Simulation summary

rVV10 run on Mg₂Ga₂S₅ in P3̄m1, #164, neutral S(Ga), 36-site supercell, all Δμ = 0 relative to the elemental phases finished: E_form = 3.3 eV
r²SCAN run on Nb₂Co₃Cu(110) surface in Ama2, #40, 8.5 Å slab finished: DOS near E_F (about ±0.2 eV) = 0.848 states/eV per atom, spin polarization around the Fermi energy = -13.43 %, maximum spin magnetic moment on a single atom = 1.893 μB
LDA run on Sr5As3 in P63/mcm, Si substituting for As, 1 in 12 (remark: doubtful: it includes the strain energy of another functional's geometry) finished: substitution energy E_sub = 2.0 eV
HSE06 run on Pt₅Au in P4/mmm, #123, Ni(Pt) (site 3 of 3), dopant: Ni, 10% (remark: doubtful: the cells may be in different spin or electronic states, so their differences needn't come from the stated change) finished: DOS near E_F (about ±0.4 eV) = 0.610 states/eV per atom, spin polarization around the Fermi energy = -22.17 %, net magnetic moment of the simulation cell (spin only) = 4.582 μB
HSE06 run on Y2Ag2Sn in P4/mbm, (100) surface, 11.4 Å film finished: DOS near E_F (about ±0.2 eV) = 0.606 states/eV per atom
GGA-PBEsol run on Mo₂CoNi in I4/mmm, #139 (remark: without LO-TO splitting) finished: top zone-centre optical mode = 243 cm⁻¹
HSE06 run on Mo3S5Se in P3m1, neutral S-on-Se antisite, 36-atom cell, from the pure elements (remark: doubtful: it includes the strain energy of another functional's geometry) finished: E_form = -0.4 eV
GGA-PBEsol run on Ga₂GeS(110) surface in I4̄2d, #122, 4.0 Å slab finished: surface energy σ = 0.5 J/m2
PBEsol+D3 run on LiH3SO in C2/m (remark: doubtful: it includes the strain energy of another functional's geometry) finished: enthalpy of formation = -0.9 eV per atom
PET-MAD-S 1.6 (machine-learned potential) run on BaCa₂Zn₂Ga₂ in R3̄m, #166 finished: mean atomic volume = 27 Å^3/atom
r²SCAN run on Ti₃InN(100) surface in C2/m, #12, 13.3 Å slab finished: work function Φ = 3.9 eV
LDA run on Ti₆GaSn₂ in P31m, #157, neutral Ga(Sn), 27-site supercell, all Δμ = 0 relative to the elemental phases (remark: doubtful: it includes the strain energy of another functional's geometry) finished: E_form = 0.3 eV
HSE06 run on beta-Nb₂C(112̄0) surface in P3̄1m, #162, 8.1 Å slab finished: calculated E_g = 0.0 eV [experiment: bulk NbC0.5 (alloy, orthorhombic): band gap 0 eV (a metal, no gap)]
LDA run on Hg₂ZnCd₃S₂Se₄ in P1, #1 (remark: doubtful: it includes the strain energy of another functional's geometry) finished: alloy formation enthalpy from the Cm parent compounds HgZn₂SSe₂ and HgCd₂SSe₂ = 2.625 meV per atom
AM05 run on PdNi₄AlP in P4/mmm, #123 finished: DOS near E_F (about ±0.4 eV) = 0.306 states/eV per atom
r²SCAN run on Zr₈C₃N₂(110) surface in C2/m, #12, 5.6 Å slab finished: work function Φ = 3.3 eV
r²SCAN+D4 run on ordered Mg₀.₂Cd₀.₄Hg₀.₄S in I4̄m2, #119 finished: directionally averaged hole effective mass (harmonic mean) = 0.328 m0
r²SCAN run on TaNb₅AsP₅ in P1, #1, neutral As(Ta), supercell of 48 atoms finished: avg. 1NN radial relaxation around the defect (+ outward, − inward) = 0.066 Å, maximum change in position of a host atom = 0.110 Å
r²SCANh run on SiO₂ in I4̄2d, #122, Li(Si), dopant: Li, 6.25% (remark: doubtful: the k-mesh, or the interpolation on it, may be too coarse) finished: calculated ε(lowest unoccupied) − ε(highest occupied) = 0.399 eV
GGA-PBEsol run on Au₃Zn(112̄0) surface in P6̄m2, #187, 5.8 Å slab finished: work function Φ = 4.9 eV
GGA-PBEsol run on SrMgZnGe₂(100) surface in I4̄m2, #119, 10.9 Å slab finished: surface energy σ = 0.9 J/m2
GGA-PBEsol run on Y2Co2IrRh in C2/m (remark: not the ground state) finished: magnetic moment per atom = 0.2 μ_B/atom
GGA-PBEsol run on Sc3NbPd12 in P4/mmm finished: DOS near E_F (about ±0.4 eV) = 0.455 states/eV per atom
vdW-DF2 run on Rb₂NiCl₅(100) surface in I4mm, #107, 14.1 Å slab finished: magnetic moment per atom = 0.1 μ_B/atom
LDA run on InBN₂(110) surface in I4̄2d, #122, 9.5 Å slab (remark: doubtful: it includes the strain energy of another functional's geometry) finished: surface energy σ = 1.5 J/m2
r²SCAN run on V₇Ge(100) surface in I4/mmm, #139, 6.3 Å slab finished: avg. NN distance r_NN = 2.492 Å, extent of the slab's atomic coordinates along the surface normal = 4.300 Å, min. internuclear distance = 2.438 Å
r²SCAN run on Nb₄CoP in P4/mcc, #124, Te(P), 1/4 substitution finished: substitution energy E_sub = 3.2 eV
r²SCAN+D3(BJ)-ATM+SOC run on La₃NPBi(110) surface in P2₁/m, #11, 7.7 Å slab (remark: doubtful: it includes the strain energy of another functional's geometry) finished: surface energy σ = 0.9 J/m2
GGA-PBEsol run on Co2Cu3AgAl4 in Amm2 finished: crystal density = 6.510 g/cm3, avg. NN distance r_NN = 2.570 Å, unit-cell edge length a = 3.818 Å, lattice parameter b = 3.819 Å, lattice constant c = 18.35 Å, average distance between Cu and its 12 nearest neighbours = 2.615 Å
r²SCAN run on Co₃Pd in I4/mmm, #139, Cu(Co) (site 2 of 2), dopant: Cu, 4.17% finished: unit-cell edge length a = 3.663 Å, lattice constant c = 7.177 Å, average distance from the dopant site to its 12 nearest neighbors = 2.600 Å, ΔV_atom/V_atom = 0.132 %
PET-MAD-S 1.6 (machine-learned potential) run on BiGaO₃ in Pnma, #62, neutral v(Ga), 40-site supercell, all Δμ = 0 relative to the elemental phases finished: E_form = 6.3 eV
MS1 run on Sr₅Zn₆ in Cmmm, #65, neutral v(Zn) (site 1 of 3), supercell of 33 atoms finished: DOS near E_F (about ±0.4 eV) = 0.806 states/eV per atom